DFT results

compound; space group; method; result
Nd₄GaTe₃; P2/c, No. 13; r2SCAN+rVV10; "ωp,mid/ωp,max (principal values) 0.96; solar absorptance of a flat surface 60 %; negative of the ratio of the real to the imaginary part of the permittivity at 800 nm 0.00; reflectance R at λ = 800 nm 42 %; polarization contrast in reflectance at 800 nm 2 points"
LuPt₂Si₂; I4/mmm, No. 139; r2SCAN; "ωp,mid/ωp,max (principal values) 0.82; solar absorptance of a flat surface 41 %; visible light transmission (VLT) at 200 nm film thickness 0.00 %; negative of the ratio of the real to the imaginary part of the permittivity at 555 nm 0.06; reflectance R at λ = 555 nm 50 %; polarization contrast in reflectance at 555 nm 11 points"
Hf₅TaFe₆; Cmmm, No. 65; r2SCAN; "ωp,mid/ωp,max (principal values) 0.97; solar absorptance of a flat surface 46 %; visible light transmission (VLT) at 10 nm film thickness 21.7 %; negative of the ratio of the real to the imaginary part of the permittivity at 555 nm 0.00; reflectance R at λ = 555 nm 49 %; polarization contrast in reflectance at 555 nm 0 points"
GaTa₃N₄; Pm3̄m, No. 221; r2SCAN; "ωp,mid/ωp,max (principal values) 1; solar absorptance of a flat surface 13 %; visible light transmission (VLT) at 10 nm film thickness 35 %; negative of the ratio of the real to the imaginary part of the permittivity at 800 nm 2.69; reflectance R at λ = 800 nm 90 %; polarization contrast in reflectance at 800 nm 0 points"